Calculated properties

1. tetragonal Ag2HgGeTe4 (I-4, no. 82), Pt dopant on an Ag site (site 1 of 2), 1 in every 8 substituted: HSE06 (remark: doubtful: it includes the strain energy of another functional's geometry) substitution energy E_sub 0.80 eV
2. rutile GeO2 (P42/mnm, no. 136), W dopant on a Ge site, 1 in every 16 substituted: HSE06 substitution energy E_sub 0.62 eV
3. Ag2Zn2InGaS6 (P1): HSE06 computed E_gap 1.75 eV
4. tetragonal CaMg4Pd2 (P42/mnm, no. 136), Sn dopant on a Mg site, 1 in every 16 substituted: SG4 (remark: doubtful: it includes the strain energy of another functional's geometry) substitution energy E_sub -0.81 eV